First-principles data

MACE-MPA-0 (machine-learned potential) predicts that Cu2USr2S5 in C2/m, #12 (under uniaxial strain of +3% in the [001] direction, other dimensions fixed) has a strain energy per atom of 4.650 meV atom⁻¹ and a uniaxial stress (+ tensile, − compressive) of 2.174 GPa. MACE-MPA-0 (machine-learned potential) gives AuCuBa2As2 in C2/m, #12 (strained +0.75% in shear between [010] and [100]) a strain energy per atom of 0.144 meV atom⁻¹ and a τ of 0.228 GPa. SevenNet-l3i5 (machine-learned potential) predicts that SnZnRb2Te4 in I-42m, #121 (under uniaxial strain of -1.5% in the [001] direction) has a strain energy per atom of 0.946 meV atom⁻¹ and a uniaxial stress (+ tensile, − compressive) of -0.542 GPa. Tersoff (force field) predicts that SiGe in P-6m2, #187 (-1.5% (10-10) biaxial strain) has a strain energy per atom of 5.740 meV atom⁻¹ and an average in-plane stress (tensile positive) of -2.937 GPa. PET-MAD-S 1.6+D3(BJ) (machine-learned potential) gives AgAlO2 in Pna21 (+0.5% uniaxial strain along [010]) a strain energy per atom of 0.110 meV atom⁻¹ and a uniaxial stress (+ tensile, − compressive) of 0.525 GPa. PET-OMAD-S+D3(BJ) (machine-learned potential) gives C6H8N10O10 in P-1 (+1% biaxial strain in the (001) plane, other dimensions held) a strain energy per atom of 0.378 meV atom⁻¹ and an average in-plane stress (tensile positive) of 0.607 GPa. SevenNet-0 (machine-learned potential) gives AlPt8 in I4/mmm, #139 (under uniaxial strain of -2% in the [001] direction) a strain energy per atom of 0.972 meV atom⁻¹ and a uniaxial stress (+ tensile, − compressive) of -0.981 GPa. DFT (PBEsol) predicts that barium indate in Ima2, #46 (+1% (001) biaxial strain) has a strain energy per atom of 1.774 meV atom⁻¹ and an average in-plane stress (tensile positive) of 1.770 GPa.